[rev-vdW-DF2] loss of one F atom from adsorbed MoF6 to the Mo(110) surface, leaving MoF5* and F*, at a hydrogen precoverage of 5.3 atoms per nm², surface cell area 1.12 nm² (remark: this method missed its lab check on clean surfaces' barriers; DFT didn't follow the whole path; the saddle is mainly another motion than the bond's breaking; the clean surface's value is doubtful; further bonds break past the saddle; it binds differently on the clean surface): transition-state energy relative to that on the clean surface, both referenced to the gas phase = -0.21 eV
[RPBE//rev-vdW-DF2] reaction Ru(cymene)(chd)* → Ru(cyclo[CH2CHCHCHCHCH])(cymene)* + H* on Ru(0001) precovered with 5.0 H per nm², 1.59 nm² cell, chd: 1,3-cyclohexadiene, cymene: p-cymene (remark: the search may have missed a lower arrangement of the layer): transition-state energy relative to that on the clean surface, both referenced to the gas phase = 0.10 eV